Calculated properties

ordered Hg<sub>0.25</sub>Zn<sub>0.75</sub>Te (space group Cm, #8), (010)-oriented surface, d<sub>slab</sub> = 4.4 Å
functional: r2SCAN
ionization potential: 5.51 eV

Ca<sub>4</sub>PbTe<sub>5</sub> (space group I4/mmm, #139), (110)-oriented surface, d<sub>slab</sub> = 9.5 Å
functional: vdW-DF3-opt2
ionization potential: 4.69 eV

ZnInPS (space group R3m), (11-20) surface, 4.0 Å film
functional: HSE06
ionization potential: 6.26 eV

CaZnGe (space group P63/mmc), (11-20) surface, 4.2 Å film
functional: HSE06
ionization potential: 3.31 eV